Calculated properties

Compound & Space group & Theory & Result \\
\hline
CaAu5In & I-4m2 & r2SCAN meta-GGA & imaginary part of the dielectric constant due to interband transitions at 3 eV 7.5; imaginary part of the dielectric constant due to interband transitions at 5 eV 4.7 \\
Pd2AuGa & P4/mmm & r2SCAN meta-GGA & imaginary part of the dielectric constant due to interband transitions at 0.5 eV 63; imaginary part of the dielectric constant due to interband transitions at 0.75 eV 27; imaginary part of the dielectric constant due to interband transitions at 1 eV 30; imaginary part of the dielectric constant due to interband transitions at 1.25 eV 23; imaginary part of the dielectric constant due to interband transitions at 1.5 eV 14; imaginary part of the dielectric constant due to interband transitions at 2 eV 12 \\